DFT results

When C6H14Fe2N4O4Se2 in #2 is calculated with r²SCAN+rVV10, the formation energy is -0.2 eV per atom. We ran LAK on ordered NiGe0.5Si0.5 in #4 (remark: doubtful: it includes the strain energy of another functional's geometry) and found that its formation energy is -0.1 eV per atom. When LaRu12B6 in #166 is calculated with MACE-MPA-0 (machine-learned potential), the formation energy is -0.2 eV per atom. When ordered K2MgSn0.5Si0.5 in #38 is calculated with r2SCAN meta-GGA, the formation energy is -0.1 eV per atom. We ran DFT (PBEsol) on Li2SnGeSe4 in Cm and found that its formation energy is -0.7 eV per atom. We ran DFT (PBEsol) on Pb3SiSe in Imma and found that its formation energy is 0.2 eV per atom. When Nb4AlC3 MAX phase is calculated with OFR2 (remark: doubtful: it includes the strain energy of another functional's geometry), the formation energy is -0.7 eV per atom. We ran HSE06 hybrid DFT on TiNiSi3 in #65 and found that its formation energy is -0.4 eV per atom. When Ba5BiSbO2 in Cm is calculated with r2SCAN meta-GGA, the formation energy is -1.9 eV per atom. We ran HSE06 hybrid DFT on MnFe3B4 in #12 (remark: doubtful: it includes the strain energy of another functional's geometry) and found that its formation energy is -0.1 eV per atom. We ran DFT (PBEsol) on MgAu2SiS2Se2 in #5 and found that its formation energy is -0.5 eV per atom. We ran r2SCAN meta-GGA on U2AsN2 in #164 and found that its formation energy is -1.6 eV per atom. We ran PET-OMat-S (machine-learned potential) on In2AgSb in #123 (remark: doubtful: it relaxed to a cell whose proportions differ from the given one's by over 8%) and found that its formation energy is 0.1 eV per atom. When WNb2S4Se2 in P-6m2 is calculated with r²SCAN+D3(BJ), the formation energy is -1.0 eV per atom. When CaPbTi2O6 in Amm2 is calculated with DFT (PBEsol), the formation energy is -2.8 eV per atom. When CoNi2InSb in #156 is calculated with mBEEF, the formation energy is -0.1 eV per atom. We ran PET-OMat-S (machine-learned potential) on In2Ga3Al2N7 in #160 and found that its formation energy is -0.5 eV per atom. When Al3S4 in #215 is calculated with DFT-LDA, the formation energy is -1.0 eV per atom. When YZrNO2 in I212121 is calculated with DFT (PBEsol), the formation energy is -2.9 eV per atom. We ran DFT (PBEsol) on EuTaO4 in C2/c and found that its formation energy is -3.1 eV per atom. We ran DFT (PBEsol) on Nb3CrN4 in R-3m (remark: doubtful) and found that its formation energy is -1.0 eV per atom. When AuYO2 in #166 is calculated with r2SCAN meta-GGA (remark: doubtful: it includes the strain energy of another functional's geometry), the formation energy is -2.5 eV per atom. We ran HSE06 hybrid DFT on ZrSnO4 in #25 and found that its formation energy is -2.6 eV per atom. When AgAuBr4 in #12 is calculated with PET-MAD-S 1.6+D3(BJ) (machine-learned potential), the formation energy is -0.4 eV per atom. When C8H24Cl2CuN4O8 in #2 is calculated with rVV10, the formation energy is -0.2 eV per atom. When BeZnPb2As4 in I-42m is calculated with r2SCAN meta-GGA, the formation energy is -0.1 eV per atom. When ordered In1.5Al0.5NAs in #156 is calculated with MS0, the formation energy is 0.1 eV per atom. We ran r2SCAN meta-GGA on NiRhTe in #216 and found that its formation energy is 0.0 eV per atom. When HfPt6Ag in #65 (Cmmm order) is calculated with MACE-MPA-0 (machine-learned potential), the formation energy is -0.5 eV per atom. We ran vdW-DF3-opt2 on KAgF2 in Pmma and found that its formation energy is -1.9 eV per atom. We ran HSE06 hybrid DFT on PbHfSe3 in #221 and found that its formation energy is -0.8 eV per atom. We ran r2SCAN meta-GGA on Mn2Fe3In3 in #47 and found that its formation energy is 0.1 eV per atom.